When parallel-stacked bilayer BN (Ab Bc registry) (-2% in-plane biaxial strain, sites labeled bottom to top, uppercase for anions and lowercase for cations) is calculated with HSE06 on r2SCAN+rVV10 geometries (remark: not checked against measurements; the conduction edge is a shallow state that may depend on the vacuum's width), the conduction band minimum relative to the vacuum above (at Γ) is -0.744 eV, the share of the conduction band minimum on layer 1 from the bottom is 44 % and the share of the conduction band minimum on layer 2 from the bottom is 56 %.